LiOH (lithium hydroxide) in P4/nmm, No. 129 | r2SCAN+rVV10 | energy of formation: -1.66 eV/atom; vs lab value: formation enthalpy = -487.5 kJ/mol (298 K, reaction-solution calorimetry)
Bi1 Cs1 Te4 Y4 in R-3m, No. 166 | DFT-r2SCAN | energy of formation: -1.51 eV/atom
Be4Al3Si5C7N3 in R3m | r2SCAN+rVV10 | energy of formation: -0.64 eV/atom
Bi1 Rh3 Sn2 in P6/mmm, No. 191 | DFT-r2SCAN | energy of formation: -0.34 eV/atom